Simulation summary

Task: estimate the r2SCAN + Landauer transport result for Co substituting for Ru at the Σ7 (321)[-111] symmetric tilt grain boundary in CsCl-type RuAl (3.0 solute atoms per nm²) (remark: this method missed its lab check on pure metals' clean boundaries; the functionals differ widely on the added resistance; what a magnetic solute adds depends strongly on the functional; the functionals differ on the solute's moment; may not be converged).
Answer: AR_↑ 2.00 fΩ m² and spin-down specific resistance 2.10 fΩ m²

Task: estimate the LDA + Landauer transport result for the Co-substituted Σ5 (210)[001] STGB (Ni site) of CsCl-type NiAl (5.45 solute atoms per nm²) (remark: the same calculation in r2SCAN missed its lab check on pure metals' clean boundaries; the solute hardly binds there; the solute's site lies off the boundary plane; what a magnetic solute adds depends strongly on the functional; the functionals differ on the solute's moment; may not be converged; its magnetic state is unsure).
Answer: AR_↑ 1.98 fΩ m² and spin-down specific resistance 1.98 fΩ m²

Task: estimate the LDA + Landauer transport result for Ru at the Σ17 (410)[001] symmetric tilt grain boundary in fcc Cu (substituting for Cu, 1.26 solute atoms per nm²) (remark: the same calculation in r2SCAN missed its lab check on pure metals' clean boundaries; what a magnetic solute adds depends strongly on the functional; the functionals differ on the solute's moment; may not be converged; its magnetic state is unsure).
Answer: AR_↑ 0.602 fΩ m² and spin-down specific resistance 0.602 fΩ m²

Task: estimate the LDA + Landauer transport result for Mn at the (221)[1-10] Σ9 STGB of bcc Mo (substituting for Mo, 3.36 solute atoms per nm²) (remark: the same calculation in r2SCAN missed its lab check on pure metals' clean boundaries; the functionals differ widely on the added resistance; what a magnetic solute adds depends strongly on the functional; the functionals differ on the solute's moment; may not be converged; its magnetic state is unsure).
Answer: AR_↑ 1.49 fΩ m² and spin-down specific resistance 1.49 fΩ m²